Calculated properties

With DFT (PBE), we obtain for a neutral Li interstitial in LiBiF6 (space group R-3) (32-atom cell, from the pure elements) a formation energy E_f of -4.29 eV. With DFT-LDA, we obtain for a neutral magnesium vacancy in MgCuO2 (space group I41/amd, tetragonal) (32 atoms per supercell, pure elements as reference) a formation energy E_f of 6.74 eV. Calculations on a neutral oxygen self-interstitial in BaSnP2O8 (space group C2/m, monoclinic) (36 atoms per supercell, pure elements as reference) with DFT (PBE) yield a formation energy E_f of 1.79 eV. Calculations on a neutral boron self-interstitial in Ga2BAs3 (space group P3m1, trigonal) (24 atoms per supercell, pure elements as reference) with MACE-MPA-0 (machine-learned potential) yield a formation energy E_f of 1.05 eV. With DFT (PBE), we obtain for a neutral tellurium vacancy in ordered Cd0.5Zn0.5Se0.5Te0.5 (space group R3m, rhombohedral) (28 atoms per supercell, pure elements as reference) a formation energy E_f of 2.67 eV. Calculations on a neutral Sn vacancy (2-fold site) in Sn3C2Ge (space group I-4m2) (30-atom cell, from the pure elements) with DFT (r2SCAN) (remark: doubtful: it includes the strain energy of another functional's geometry) yield a formation energy E_f of 0.51 eV. With RPBE, we obtain for a neutral Si interstitial in GeSi5N8 (space group Pm) (28-atom cell, from the pure elements) (remark: doubtful: it includes the strain energy of another functional's geometry) a formation energy E_f of 6.32 eV. With PBE+D3(BJ), we obtain for a neutral selenium antisite on the antimony site (next to 4 Se and 2 Te) in ordered Sb2Se1.5Te1.5 (space group Pm, monoclinic) (40 atoms per supercell, pure elements as reference) a formation energy E_f of 1.08 eV. Calculations on a neutral Sn-on-Au antisite (next to 9 Au and 3 Sn) in Au5Sn (space group R32) (24-atom cell, Sn-rich) with DFT-LDA (remark: doubtful: it includes the strain energy of another functional's geometry) yield a formation energy E_f of -0.16 eV. With PET-OMAD-S (machine-learned potential), we obtain for a neutral indium vacancy in TaInSe2 (space group P3m1, trigonal) (36 atoms per supercell, pure elements as reference) a formation energy E_f of 0.83 eV. With DFT (PBE), we obtain for a neutral tin vacancy (4-fold site) in Sn2Si4C3Ge3 (space group P3m1, trigonal) (36 atoms per supercell, pure elements as reference) (remark: doubtful: it includes the strain energy of another functional's geometry) a formation energy E_f of 4.04 eV. With DFT (PBEsol), we obtain for a neutral Pt-on-Al antisite in Pt5AlP (space group P4/mmm) (28-atom cell, from the pure elements) a formation energy E_f of 3.69 eV. Calculations on a neutral silicon vacancy (site 3 of 3) in SnSi5C6 (space group R3, rhombohedral) (24 atoms per supercell, pure elements as reference) with revPBE (remark: doubtful: it includes the strain energy of another functional's geometry) yield a formation energy E_f of 7.60 eV. With WC, we obtain for a neutral Zn vacancy (site 2 of 2) in MgZn2O3 (space group C2/m) (24-atom cell, from the pure elements) a formation energy E_f of 4.92 eV. With DFT-LDA, we obtain for a neutral arsenic vacancy (site 1 of 6) in GaAl2As3 (space group Cm, monoclinic) (36 atoms per supercell, pure elements as reference) (remark: doubtful: it includes the strain energy of another functional's geometry) a formation energy E_f of 4.03 eV. Calculations on a neutral zinc vacancy in beta1-NiZn (space group P4/mmm, tetragonal) (supercell of 32 atoms, under zinc-rich conditions) with r²SCAN+rVV10 (remark: doubtful: it includes the strain energy of another functional's geometry) yield a formation energy E_f of 2.29 eV. With DFT-LDA, we obtain for a neutral tellurium antisite on the antimony site in GeBi2Sb2Te7 (space group P-3m1, trigonal) (36 atoms per supercell, pure elements as reference) (remark: doubtful) a formation energy E_f of 0.87 eV. With DFT-LDA, we obtain for a neutral N vacancy (site 7 of 8) in SiGe5N8 (space group Pm) (28-atom cell, from the pure elements) (remark: doubtful: it includes the strain energy of another functional's geometry) a formation energy E_f of 5.07 eV. With PBE+D3(BJ), we obtain for a neutral tungsten vacancy (site 2 of 4) in ordered WS0.25Se1.75 (space group P3m1, trigonal) (36 atoms per supercell, pure elements as reference) a formation energy E_f of 4.87 eV. Calculations on a neutral selenium vacancy in CuRh2Se4 (space group I41/amd, tetragonal) (28 atoms per supercell, pure elements as reference) with AM05 (remark: doubtful: it includes the strain energy of another functional's geometry) yield a formation energy E_f of 2.14 eV. With vdW-DF-C09, we obtain for a neutral germanium vacancy in Ge2N2O (space group Cmc21, orthorhombic) (30 atoms per supercell, pure elements as reference) (remark: doubtful: it includes the strain energy of another functional's geometry) a formation energy E_f of 9.29 eV. Calculations on a neutral indium vacancy in CsInO2 (space group P63/mmc, hexagonal) (32 atoms per supercell, pure elements as reference) with MACE-MPA-0 (machine-learned potential) yield a formation energy E_f of 6.71 eV. Calculations on a neutral Co vacancy in Co3NiSi8 (space group Pm-3m) (24-atom cell, from the pure elements) with DFT (PBE) yield a formation energy E_f of 2.81 eV. With DFT (r2SCAN), we obtain for a neutral germanium vacancy (site 4 of 5) in ordered Ge0.625Si0.375 (space group P3m1, trigonal) (supercell of 32 atoms, under germanium-rich conditions) (remark: doubtful: it includes the strain energy of another functional's geometry) a formation energy E_f of 2.82 eV. Calculations on a neutral zirconium antisite on the germanium site (site 2 of 2) in ordered Hf0.5Zr0.5GeO4 (space group I-4, tetragonal) (24 atoms per supercell, pure elements as reference) with MS2 (remark: doubtful: it includes the strain energy of another functional's geometry) yield a formation energy E_f of -4.89 eV. Calculations on a neutral indium vacancy (3-fold site) in In2NAs (space group R3m, rhombohedral) (52 atoms per supercell, pure elements as reference) with DFT (r2SCAN) (remark: doubtful) yield a formation energy E_f of 2.25 eV. Calculations on a neutral strontium vacancy in BaSr2Ti3O9 (space group P-3m1, trigonal) (30 atoms per supercell, pure elements as reference) with DFT (PBEsol) yield a formation energy E_f of 8.96 eV. Calculations on a neutral Si vacancy (10-fold site) in TiNbSi4 (space group F222) (36-atom cell, from the pure elements) with DFT (PBEsol) yield a formation energy E_f of 2.72 eV. Calculations on a neutral Ti vacancy in 1T-TiSe2 (space group P-3m1) (27-atom cell, Ti-rich) with PBE+D3(BJ) yield a formation energy E_f of 5.47 eV. With SevenNet-0+D3(BJ) (machine-learned potential), we obtain for a neutral scandium vacancy in Sc2InN3 (space group I4/mmm, tetragonal) (30 atoms per supercell, pure elements as reference) a formation energy E_f of 7.50 eV. Calculations on a neutral gallium vacancy (site 2 of 3) in Ga3Al3PSb5 (space group P3m1, trigonal) (36 atoms per supercell, pure elements as reference) with DFT (r2SCAN) (remark: doubtful: it includes the strain energy of another functional's geometry) yield a formation energy E_f of 2.26 eV. With PET-MAD-S 1.6 (machine-learned potential), we obtain for a neutral tin vacancy in C15b Laves phase MgCu4Sn (24 atoms per supercell, pure elements as reference) a formation energy E_f of 1.70 eV.